Calculated properties

Compound, Space group, Method, Remark, Result
Mg2Zn8Se2Te3S5, #6, r²SCAN, -, hole mass (harmonic mean over directions) 0.362 m_e; energy of mixing from MgZn4SeTe4 and MgZn4SeS4 in the R3m structure 9.442 meV/atom
Ca6SiGeN6, #146, vdW-DF3-opt2, -, hole mass (harmonic mean over directions) 1.210 m_e
YSiGeTaO8, #119, r²SCAN, -, hole mass (harmonic mean over directions) 2.549 m_e
Zr2Pt2AlBi, #122, GGA-PBEsol, doubtful, hole mass (harmonic mean over directions) 1.300 m_e